Computed values

clean Ta(110), surface Ta atom (bonded to 10 Ta, and to C of the adsorbate; level with the adsorbate-free surface's top heavy atom) beside the adsorbed product of the step Et* → CH2=CH2* + H* (earlier: Et is adsorbed alone), adsorbed at a surface density of 0.81 × 10¹⁴ per cm² by RPBE ΔSCF on r²SCAN+rVV10 geometries (remark: the product may have lower forms) => Ta 4f7/2 binding energy (referenced to the Fermi level, calibrated to one measured line) 21.95 eV, tantalum 4f7/2 core-electron binding energy shift (ΔCEBE) from the same level in the substrate 0.39 eV
Ge(100)-p(2×2) (clean, buckled dimers), Ta atom (in C8H24N4Ta; bonded to 4 N, and to Ge of the surface) of the adsorbed product of the step Ta(NMe2)5 → Ta(NMe2)4* + NMe2*, adsorbed at a surface density of 0.78 × 10¹⁴ per cm² by HSE06 ΔSCF on r²SCAN+rVV10 geometries (remark: its lab check passed, but had no case like this; its calibration, in a metal, may not carry over; the product may have lower forms; less sure, as electrons probably drifted into a level that the hole pulls down; less sure for a transition metal in a compound) => EB(Ta 4f7/2) (adsorbate-free surface E_vac = 0, calibrated to one experimental line) 29.49 eV